First-principles data

With rev-vdW-DF2, we obtain for the band of the O-H stretch of weakly hydrogen-bonded OH bonded to Si (the higher in wavenumber of 2 such; 2 modes per cell) at the reacting site before the step O-H* + SiH2I2 → O-SiH2I* + HI on α-cristobalite SiO2(101) slab bearing 4.9 single silanols (≡Si-OH) per square nanometer of surface (computational cell 1.6 nm² in area) a mean bond length ⟨r⟩ of the stretching bonds of 0.976 Å.